Calculated properties

| Crystal | Symmetry | Case | Functional | Remark | Result |
|---|---|---|---|---|---|
| strontium iron gold phosphide (Sr2FeAuP2) | No. 187 | - | PBEsol+DMFT | not the ground state | largest lasting moment of a d shell in the paramagnet 2.525 μB; largest instantaneous moment of a d shell 2.663 μB |
| VCrIr3Co3 | P-6m2 | - | PBEsol+DMFT | - | largest lasting moment of a d shell in the paramagnet 0.558 μB; largest instantaneous moment of a d shell 2.204 μB; mass enhancement of the quasiparticles 1.577 |
| hafnium titanium vanadium nitride (HfTiVN3) | No. 156 | -1.6% biaxial strain in the (0001) plane | PBEsol+DMFT | - | largest lasting moment of a d shell in the paramagnet 1.186 μB; largest instantaneous moment of a d shell 2.087 μB; mass enhancement of the quasiparticles 2.315 |
| Nb-Ru-Pd-Cu compound NbRuPdCu | No. 47 | on the lattice of NbRuNiCu | PBEsol+DMFT | - | largest lasting moment of a d shell in the paramagnet 0.085 μB; largest instantaneous moment of a d shell 1.714 μB; mass enhancement of the quasiparticles 1.089 |
| Pt-Co-Pd compound PtCo2Pd | No. 99 | on the lattice of FeCo2Pd | PBEsol+DMFT | - | largest lasting moment of a d shell in the paramagnet 1.094 μB; largest instantaneous moment of a d shell 1.719 μB; mass enhancement of the quasiparticles 2.346 |
| rhombohedral FeLaO3 | - | -2.4% biaxial strain in the (0001) plane | PBEsol+DMFT | - | largest lasting moment of a d shell in the paramagnet 4.600 μB; largest instantaneous moment of a d shell 4.636 μB |
| Ba2NiZn | R3m | - | PBEsol+DMFT | - | largest lasting moment of a d shell in the paramagnet 0.040 μB; largest instantaneous moment of a d shell 0.853 μB; mass enhancement of the quasiparticles 1.070 |
| Ca-Rh-Zn compound Ca2RhZn3 | No. 166 | - | PBEsol+DMFT | - | largest lasting moment of a d shell in the paramagnet 0.051 μB; largest instantaneous moment of a d shell 0.984 μB; mass enhancement of the quasiparticles 1.027 |
| Ta-Rh-Co-Mn compound TaRhCoMn | No. 119 | - | PBEsol+DMFT | - | largest lasting moment of a d shell in the paramagnet 2.220 μB; largest instantaneous moment of a d shell 2.815 μB |
| full-Heusler TaFe2Al | Fm-3m | +0.8% biaxial strain in the (110) plane | PBEsol+DMFT | - | largest lasting moment of a d shell in the paramagnet 0.000 μB; largest instantaneous moment of a d shell 1.625 μB |
| Ni-Ag compound Ni5Ag3 | No. 65 | on the lattice of Pd5Ag3 | PBEsol+DMFT | - | largest lasting moment of a d shell in the paramagnet 0.689 μB; largest instantaneous moment of a d shell 1.039 μB; mass enhancement of the quasiparticles 5.165 |
| Zr2TiS3H3Br3 | Cm | - | PBEsol+DMFT | - | largest lasting moment of a d shell in the paramagnet 0.059 μB; largest instantaneous moment of a d shell 1.488 μB |
| Mo2Si3C5 | R3m | +2% biaxial strain in the (0001) plane, other dimensions held | PBEsol+DMFT | - | largest lasting moment of a d shell in the paramagnet 0.251 μB; largest instantaneous moment of a d shell 1.751 μB; mass enhancement of the quasiparticles 1.201 |
| titanium phosphide (TiP4) | No. 12 | - | PBEsol+DMFT | - | largest lasting moment of a d shell in the paramagnet 0.367 μB; largest instantaneous moment of a d shell 1.664 μB; mass enhancement of the quasiparticles 1.346 |
| barium ruthenium zinc germanide (BaRuZnGe2) | No. 119 | - | PBEsol+DMFT | - | largest lasting moment of a d shell in the paramagnet 0.158 μB; largest instantaneous moment of a d shell 1.475 μB; mass enhancement of the quasiparticles 1.115 |
| Ta-Nb-Mn compound TaNb3Mn2 | No. 42 | - | PBEsol+DMFT | - | largest lasting moment of a d shell in the paramagnet 0.739 μB; largest instantaneous moment of a d shell 2.153 μB; mass enhancement of the quasiparticles 1.477 |
| TaNbW2C2 | P3m1 | - | PBEsol+DMFT | - | largest lasting moment of a d shell in the paramagnet 0.024 μB; largest instantaneous moment of a d shell 1.681 μB; mass enhancement of the quasiparticles 1.019 |
| V2Ta2CN3 | No. 25 | - | PBEsol+DMFT | - | largest lasting moment of a d shell in the paramagnet 0.315 μB; largest instantaneous moment of a d shell 1.773 μB; mass enhancement of the quasiparticles 1.336 |
| Sr2MnSeO6 | I4/m | on the lattice of Sr2MnTeO6 | PBEsol+DMFT | - | largest lasting moment of a d shell in the paramagnet 3.253 μB; largest instantaneous moment of a d shell 3.447 μB |
| silver copper indium selenide (AgCu2InSe4) | No. 121 | on the lattice of AgCd2InSe4 | PBEsol+DMFT | - | largest lasting moment of a d shell in the paramagnet 0.027 μB; largest instantaneous moment of a d shell 0.382 μB; mass enhancement of the quasiparticles 1.007 |
| TaW3Rh2 | Cmmm | - | PBEsol+DMFT | - | largest lasting moment of a d shell in the paramagnet 0.014 μB; largest instantaneous moment of a d shell 1.262 μB; mass enhancement of the quasiparticles 1.030 |
| NiIrY2B2N2 | No. 115 | - | PBEsol+DMFT | - | largest lasting moment of a d shell in the paramagnet 0.027 μB; largest instantaneous moment of a d shell 1.044 μB; mass enhancement of the quasiparticles 1.046 |
| HfRu2TiO8 | Cmmm | - | PBEsol+DMFT | - | largest lasting moment of a d shell in the paramagnet 1.550 μB; largest instantaneous moment of a d shell 1.994 μB |
| tungsten molybdenum sulfide (W2MoS6) | No. 8 | - | PBEsol+DMFT | - | largest lasting moment of a d shell in the paramagnet 0.000 μB; largest instantaneous moment of a d shell 1.719 μB |
| potassium zirconium ruthenium oxide (K2ZrRuO6) | No. 38 | - | PBEsol+DMFT | - | largest lasting moment of a d shell in the paramagnet 0.418 μB; largest instantaneous moment of a d shell 1.716 μB; mass enhancement of the quasiparticles 1.438 |
| Ti-W-In compound Ti2WIn | No. 123 | - | PBEsol+DMFT | - | largest lasting moment of a d shell in the paramagnet 0.086 μB; largest instantaneous moment of a d shell 1.612 μB; mass enhancement of the quasiparticles 1.119 |
| NbS2 | R-3m | - | PBEsol+DMFT | - | largest lasting moment of a d shell in the paramagnet 0.156 μB; largest instantaneous moment of a d shell 1.675 μB; mass enhancement of the quasiparticles 1.115 |
| cobalt boride (CoB) | No. 194 | - | PBEsol+DMFT | - | largest lasting moment of a d shell in the paramagnet 0.066 μB; largest instantaneous moment of a d shell 1.398 μB; mass enhancement of the quasiparticles 1.219 |
| Y-Co-Ni-Sn compound YCo3NiSn | No. 10 | - | PBEsol+DMFT | - | largest lasting moment of a d shell in the paramagnet 0.797 μB; largest instantaneous moment of a d shell 1.583 μB; mass enhancement of the quasiparticles 2.261 |
| Sc-Nb-W compound ScNbW4 | No. 216 | - | PBEsol+DMFT | - | largest lasting moment of a d shell in the paramagnet 0.049 μB; largest instantaneous moment of a d shell 1.747 μB; mass enhancement of the quasiparticles 1.013 |
| V2TeSe3 | No. 164 | - | PBEsol+DMFT | - | largest lasting moment of a d shell in the paramagnet 0.941 μB; largest instantaneous moment of a d shell 2.027 μB; mass enhancement of the quasiparticles 1.716 |
| Nb-Mn-Ru compound NbMnRu2 | No. 123 | - | PBEsol+DMFT | - | largest lasting moment of a d shell in the paramagnet 3.579 μB; largest instantaneous moment of a d shell 3.753 μB |